Computed values

Task: estimate the r²SCAN on r²SCAN+rVV10 geometries result for a surface Al atom (bonded to 3 O, and to C of the adsorbate; 0.2 Å above the adsorbate-free surface's top heavy atom) beside intact adsorbed CO on clean α-Al$_2$O$_3$(0001) slab (adsorbed at a surface density of 0.73 × 10¹⁴ per cm²).
Answer: Bader charge of Al (ground state) 2.46 e and Bader charge of Al (with the core hole, counting its charge) 2.93 e

Task: estimate the r²SCAN on r²SCAN+rVV10 geometries result for a surface Al atom (bonded to 6 Ni and 2 Al, and to O of the adsorbate; 0.2 Å above the adsorbate-free surface's top heavy atom; one of 2 alike) beside intact adsorbed MoO2Cl2 on clean NiAl(110) (adsorbed at a surface density of 1.08 × 10¹⁴ per cm²).
Answer: Bader charge of Al (ground state) 1.86 e and Bader charge of Al (with the core hole, counting its charge) 0.61 e

Task: estimate the DFT-r2SCAN result for Ga on Al's site next to interstitial H in wurtzite AlN (P63mc) (charge -1).
Answer: Bader charge of Al (one atom 3.0 Å from the defect's centre) 2.42 e, Bader charge of N (one atom 3.0 Å from the defect's centre) -2.23 e, Bader charge of Al (one atom 3.1 Å from the defect's centre) 2.41 e, Bader charge of N (mean over 2 atoms 3.3 Å from the defect's centre) -2.40 e and Bader charge of Al (one atom 3.8 Å from the defect's centre) 2.41 e

Task: estimate the r²SCAN on r²SCAN+rVV10 geometries result for a surface Al atom (bonded to 5 Al, and to Cl and Mo of the adsorbate; 1.4 Å above the adsorbate-free surface's top heavy atom; one of 3 alike) beside the adsorbed product of the step MoCl4* → MoCl3* + Cl* (earlier: MoCl5 dissociates at its bond to Cl) on bare Al(111) surface (adsorbed at a surface density of 0.91 × 10¹⁴ per cm²) (remark: the product may have lower forms).
Answer: Bader charge of Al (ground state) 1.00 e, Bader charge of Al (with the core hole, counting its charge) -0.35 e and range of the initial-state Al 2p3/2 shifts over the like atoms (highest less lowest) 0.15 eV

Task: estimate the r²SCAN on r²SCAN+rVV10 geometries result for an Al atom (bonded to 3 C, and to O of the surface) of intact adsorbed AlMe3 on α-quartz SiO$_2$(0001) with a geminal silanol surface concentration of 9.7 × 10¹⁴ cm⁻² (adsorbed at a surface density of 0.70 × 10¹⁴ per cm²).
Answer: Bader charge of Al (ground state) 2.31 e, Bader charge of Al (with the core hole, counting its charge) 2.40 e and adsorbate's gain of Bader electrons with the core hole (which overstates the charge transfer) 0.13